DFT results

TiCoAs (space group Pnma, orthorhombic) by r2SCAN => shortest Co–As distance 2.33 angstrom, shortest Ti–As distance 2.59 angstrom
Sr₃LaMnCrO₈ (space group Amm2, orthorhombic) by r2SCAN+U => shortest Mn–O distance 1.88 angstrom, shortest Cr–O distance 1.95 angstrom, shortest La–O distance 2.38 angstrom, shortest Sr–O distance 2.45 angstrom
chalcopyrite BeSiN2 (space group I-42d) by r2SCAN => shortest Si–N distance 1.74 angstrom, shortest Be–N distance 1.77 angstrom
cubic perovskite CsYbF₃ (space group Pm3̄m, cubic) by r2SCAN => shortest Yb–F distance 2.30 angstrom, shortest Cs–F distance 3.25 angstrom
La₂SnO₂ (space group I4/mmm, tetragonal) by r2SCAN => shortest La–O distance 2.36 angstrom, shortest La–Sn distance 3.77 angstrom
Nb3Ru (space group Pm-3n) by r2SCAN => Nb–Nb nearest-neighbor distance 2.57 angstrom, shortest Nb–Ru distance 2.87 angstrom
Li₄Ca(BO₃)₂ (space group Pnnm, orthorhombic) by r2SCAN => shortest B–O distance 1.37 angstrom, shortest Li–O distance 1.92 angstrom, shortest Ca–O distance 2.32 angstrom
SmBi₂O₄I (space group P4/mmm, tetragonal) by r2SCAN => shortest Bi–O distance 2.25 angstrom, shortest Sm–O distance 2.44 angstrom, shortest Bi–I distance 3.66 angstrom
Li₈N₂Te (space group I4₁md, tetragonal) by r2SCAN => shortest Li–N distance 1.97 angstrom, shortest Li–Te distance 2.76 angstrom
Ba(BrO₃)₂·H₂O (space group C2/c, monoclinic) by r2SCAN => shortest H–O distance 0.97 angstrom, shortest Br–O distance 1.65 angstrom, shortest Ba–O distance 2.70 angstrom
Tl₂CdGeTe₄ (space group I4̄2m, tetragonal) by r2SCAN+rVV10 => shortest Ge–Te distance 2.62 angstrom, shortest Cd–Te distance 2.85 angstrom, shortest Tl–Te distance 3.50 angstrom
beta-tin tungstate by r2SCAN => shortest W–O distance 1.76 angstrom, shortest Sn–O distance 2.18 angstrom
hauerite (manganese disulfide) by r2SCAN => S–S nearest-neighbor distance 2.09 angstrom, shortest Mn–S distance 2.57 angstrom
silver zinc phosphate (space group P2₁/c, monoclinic) by r2SCAN => shortest P–O distance 1.53 angstrom, shortest Zn–O distance 1.94 angstrom, shortest Ag–O distance 2.29 angstrom
Hf₅Ga₂C₃ (space group R3̄m, rhombohedral) by r2SCAN => shortest Hf–C distance 2.23 angstrom, shortest Hf–Ga distance 2.93 angstrom
lanthanum diarsenide (space group Cc, monoclinic) by r2SCAN => As–As nearest-neighbor distance 2.45 angstrom, shortest La–As distance 3.06 angstrom
Ca₃SbBO₃ (space group P6₃/mmc, hexagonal) by r2SCAN => shortest B–O distance 1.37 angstrom, shortest Ca–O distance 2.36 angstrom, shortest Ca–Sb distance 3.20 angstrom
silver gallium sulfide (space group Pna2₁, orthorhombic) by r2SCAN => shortest Ga–S distance 2.27 angstrom, shortest Ag–S distance 2.53 angstrom
Ge₃Te₂Se (space group P3̄m1, trigonal) by r2SCAN+rVV10 => shortest Ge–Se distance 2.83 angstrom, shortest Ge–Te distance 2.95 angstrom
Sc2TeO6 (space group P321) by r2SCAN => shortest Te–O distance 1.91 angstrom, shortest Sc–O distance 2.06 angstrom
HgCd₃S₄ (space group Pmn2₁, orthorhombic) by r2SCAN+rVV10 => shortest Cd–S distance 2.53 angstrom, shortest Hg–S distance 2.56 angstrom
cobalt pyroborate (space group P1̄, triclinic) by r2SCAN+U => shortest B–O distance 1.34 angstrom, shortest Co–O distance 2.00 angstrom
CoGa(BO3)2 (space group R-3) by r2SCAN+U => shortest B–O distance 1.37 angstrom, shortest Co–O distance 1.93 angstrom, shortest Ga–O distance 1.99 angstrom
Sr₃CoScO₆ (space group R3̄c, rhombohedral) by r2SCAN+U => shortest Co–O distance 1.96 angstrom, shortest Sc–O distance 2.13 angstrom, shortest Sr–O distance 2.50 angstrom